DFT results

compound	space group	functional	remark	result
GaLaGe2O7	P2_1/c	r²SCAN	-	electron density-of-states effective mass 0.39 m_0; conduction band effective density of states N_c at 300 K 6.1e+18 per cm³; ΔE to next CB 1.17 eV; effective mass of holes 3.6 m_0; m_dh* 5.2 m_0; 300 K effective density of valence-band states N_V 3e+20 per cm³
PuLiCsSe3	Cmcm	HSE06	-	calculated bandgap energy 1.07 eV
PrCsP4O12	P2_1	HSE06	4f levels left out	calculated smallest valence-to-conduction band separation at the same k-point 7.18 eV
Ag3SiTe4	I-42m	r2SCAN+rVV10	-	electric field gradient V_zz at Si 0.02 ×10²¹ V/m²; electric field gradient V_zz at Te 37.6 ×10²¹ V/m²; Te quadrupolar asymmetry parameter η_Q 0.09
Ca3WO6	C2/m	r²SCAN	-	cohesive energy E_c including the spin-orbit interaction 6.11 eV/atom
AlCs5H8	I-4	r2SCAN+rVV10 shifted to the HSE06 gap	-	zero-frequency electronic refractive index 1.64; ion-clamped dielectric constant 2.70; optical constant n at 589 nm 1.69; birefringence in the long-wavelength limit 0.033; birefringence (λ = 589 nm) 0.045; ν_d 16
TmTl2CsCl6	R3	r2SCAN+rVV10 shifted to the HSE06 gap	-	n(E ⊥ c) at 589 nm 1.85; refractive index along the c axis at 589 nm 1.82
Zn15Au4Ag	P4/mmm	r²SCAN	-	total DOS at the Fermi energy calculated with SOC 0.23 per eV per atom
Pu2YRb3Te6	C2/m	r2SCAN+rVV10	-	m_e* 24.00 m_0
HgKSbSe3	P2_1/m	r2SCAN+rVV10	-	per-atom electron population of the occupied Sb(5p) states 2.4; per-atom electron population of the occupied Se(4p) states 4.8; mean energy of the filled selenium 4p states measured from the valence band edge -1.93 eV
Zn2Sr2O2TeS	P3m1	HSE06	-	calculated bandgap energy 1.61 eV
AlRuMnTa	P4mm	r²SCAN	-	shortest Ru–Al distance 2.63 Å; shortest Mn–Al distance 2.64 Å; shortest Ta–Mn distance 2.67 Å